Calculated properties

When a free-standing 1.28 nm diameter [110] nanowire of TaAs (I41md) (36 atoms per repeat, as Ta18As18) is calculated with PBEsol on rescaled r2SCAN geometries (remark: this method missed its lab check on elements' work functions; partly reconstructed from the ideal cut), the WF is 4.49 eV.
When Ti on Mo's site beside O on S's site in free-standing monolayer 2H-MoS2 is calculated with rev-vdW-DF2 (remark: not checked against measurements), the formation energy when neutral (from hcp Ti, O2 gas, bcc Mo and α-S) is -1.88 eV.
We ran detailed balance with unit sticking on optB88-vdW//rev-vdW-DF2 on adsorbed SiF3N(CH3)2 on the Si-terminated (011) facet of PtSi (axes chosen so that b < a < c) (remark: the same calculation in rev-vdW-DF2 missed its lab check on binding energies) and found that its base-10 logarithm of the desorption rate constant in s⁻¹ at 200 °C is 9.7, its base-10 logarithm of the desorption rate constant in s⁻¹ at 300 °C is 11.1 and its base-10 logarithm of the desorption rate constant in s⁻¹ at 400 °C is 12.1.
We ran r²SCAN on an O atom (bonded to 3 In and 1 Zn; 3.36 Å from the defect) at interstitial H (charge -1; as a hydroxyl; nearest metals In at 2.6 Å, Ga at 2.7 Å, In at 2.7 Å, In at 3.1 Å and Zn at 3.2 Å) in amorphous indium gallium zinc oxide with an atomic ratio of In:Ga:Zn = 10:1:1 (remark: not checked against measurements; a learned potential made the glass; metals trap two of the electrons, and in HSE06 such forms are almost never as stable as charge +1; includes a lasting rearrangement of the glass; without the cell's charged background, about 0.2 eV higher per unit of positive charge; with the core hole its sign may differ) and found that its ΔEB(O 1s, initial state) with respect to the pristine-film O average is -0.23 eV and its initial-state O 1s core-level binding energy shift relative to the same atom in the defect-free structure is -0.37 eV.